DFT results

According to DFT (r2SCAN), MnFe2Ni3 (P4/mmm) (remark: doubtful: the cell is unstable against strain in DFT) has a c11 of 139.1 GPa, a c12 of 258.1 GPa, a c13 of 113.0 GPa, a c33 of 284.5 GPa and a c44 of 101.7 GPa.
At the rVV10 level, ordered BCl₁.₅I₁.₅ (P6̄) (under an applied pressure of 1 GPa) shows a cell volume per atom of 30.5 Å3/atom.